Simulation summary

At the r2SCAN-D4/SMD//B3LYP-D4 level, Ga-As bond breaking by H2SO4(aq) in GaAs modeled as a Ga(OH)2(H2O)-AsH2 cluster (3 further explicit waters, etchant at 1 mol/L, its parts already together, a path on which the metal first binds the new group) (remark: this method missed its lab check; the change with temperature is unreliable; the metal has fewer neighbors than in many solids, so may react far more easily than its film; the metal may hold too few waters; ωB97M-V's barriers on metals are below measured ones) shows a log₁₀(k_TST/s⁻¹) per bond (80 °C, [preassociated etchant] = 1 M) of 4.1 and a log₁₀(k_TST/s⁻¹) per bond (160 °C, [preassociated etchant] = 1 M) of 5.7. According to r2SCAN+rVV10, monoclinic (P21/c) HfO2 with Cd on 3.12% of the cation sites and compensating vacancies on 1.56% of the O sites (stress-free, one quasi-random Hf31CdO63 cell) has a mean Bader charge on Cd atoms of 1.33 e, a mean Bader charge on Hf atoms of 2.72 e and a mean Bader charge on O atoms of -1.36 e. According to optB88-vdW//rev-vdW-DF2, H abstraction from SiH4* forming SiH3* and H* on Ru(0001) functionalized with 1.9 acac per nm² (1.59 nm² cell, acac: acetylacetonate) (remark: the same calculation in rev-vdW-DF2 missed its lab check on clean surfaces' barriers) has a transition-state energy referenced to the vapor-phase reactant of -2.32 eV. According to r2SCAN meta-GGA, an O atom (bonded to 3 In and 1 Ga; 2.61 Å from the defect) at an O vacancy holding two H (charge +2; as one H on metal and a hydroxyl; the missing O was bonded to 4 In; nearest metals In at 2.1 Å, In at 2.3 Å, In at 2.6 Å, In at 2.6 Å and In at 3.3 Å) in amorphous indium gallium zinc oxide with an atomic ratio of In:Ga:Zn = 4:2:3 (remark: not checked against measurements; a learned potential made the glass; without the cell's charged background, about 0.2 eV higher per unit of positive charge; with the core hole its sign may differ) has an initial-state O 1s core-level binding energy shift relative to the O average in the defect-free film of -0.01 eV and an O 1s BE shift (initial state only, same atom, defective minus pristine) of 0.38 eV. At the ωB97M-V//ωB97X-D3(BJ) level, gaseous Si(SiH3) (name: (silyl)silicon) shows a cation energy change on optimisation from the neutral molecule's geometry of -0.12 eV and an E(anion, optimized) − E(anion, neutral geometry) of -0.13 eV. According to PBEsol on r2SCAN geometries, lithium diffusion by exchange with a vacancy in cubic Ir in Fm-3m, No. 225 (on Ir's site, paired with a vacancy of Ir) (remark: the same calculation in r2SCAN missed its lab check on differences between solutes) has an activation energy of diffusion with equilibrium vacancies of 4.44 eV and an activation energy of diffusion at a fixed vacancy concentration of 2.61 eV. At the rev-vdW-DF2 level, one Cu atom replacing one Si atom 5.3 Å under the Si-terminated (021) face of ZrSi2 (axes c < a < b) (remark: this method missed its lab check on pure metals) shows an energy to replace one silicon atom with copper using the elemental solids as reservoirs of 1.01 eV. According to r2SCAN+rVV10, polar orthorhombic (Pca21) Hf0.5Zr0.5O2 with Y on 12.5% of the cation sites and Ta on 12.5% of the cation sites (stress-free, one quasi-random Hf12Zr12Y4Ta4O64 cell) (remark: not checked against measurements) has an ε_∞ (mean) of 4.90. According to HSE06 + Boltzmann transport with a constant mean free path, lacunar spinel GaTa4Se8 (r2SCAN structure) (remark: the same calculation in r2SCAN missed its lab check) has an ordinary Hall coefficient for ω_cτ ≪ 1 at 295 K (R_H < 0 for electrons) of -11.3 ×10⁻¹⁰ m³/C. According to r2SCAN+rVV10, an unsupported (110) nanosheet of 2 cation layers taken from the Pbcn polymorph of TiO2 (isostructural with α-PbO2) (indexed on a 4.5 × 5.5 × 4.9 Å cell, bare) (remark: not checked against measurements; the k-mesh can miss a band edge) has a two-surface average ionization energy (IE) of 7.83 eV, an E_ea averaged over the two sides of 4.53 eV and a calculated bandgap energy (counting any surface states) of 3.3 eV. According to rev-vdW-DF2, Al(CH3)ClF* → AlClF* + CH3* on Al-terminated Al3Ti(110) (remark: this method puts whole depositions too far uphill) has a ΔE of reaction with adsorbates at infinite separation of 0.45 eV. At the RPBE ΔSCF on r2SCAN+rVV10 geometries level, a C atom (bonded to 3 H and Si) of intact adsorbed SiMeCl3 on bare RuAl(110) (coverage 1.00 per nm²) (remark: its lab check passed, but had no case like this; at best metastable, as a reacted form is lower) shows a C 1s binding energy (referenced to the Fermi level, calibrated to one measured line) of 285.01 eV. At the CCSD(T)//PBE0-D3(BJ) level, the gas-phase reaction Si2H6 → SiH(SiH3) + H2 shows an enthalpy of reaction at 298 K of 233.0 kJ/mol. At the ωB97M-V without VV10//ωB97X-D3(BJ) level, gaseous Nb(OMe)3 (name: trimethoxoniobium) shows a permanent dipole moment of 0.04 D. According to RPBE ΔSCF on r2SCAN+rVV10 geometries, a C atom (bonded to 3 H and O) of intact adsorbed MeOH on adsorbate-free (111) surface of CoSi2 with Si/Co/Si as its top three atomic layers (coverage 0.91 per nm²) (remark: not checked against measurements) has a core-level C 1s binding-energy shift (relative to C bonded to 3 H and O in gaseous MeOH, after adding the adsorbate-free surface's work function) of -0.71 eV. According to optB88-vdW//rev-vdW-DF2, the NH3 adsorbate layer on the mixed Mo–N termination of β-Mo2N(001) (1.08 nm² cell) (remark: not checked against measurements) has an average E_ads at 0.9 adsorbates/nm², negative for exothermic adsorption of -1.29 eV, an average E_ads at 3.7 adsorbates/nm², negative for exothermic adsorption of -1.16 eV, an average E_ads at 5.6 adsorbates/nm², negative for exothermic adsorption of -1.06 eV, an average E_ads at 7.4 adsorbates/nm², negative for exothermic adsorption of -0.96 eV and an average E_ads at 8.3 adsorbates/nm², negative for exothermic adsorption of -0.91 eV.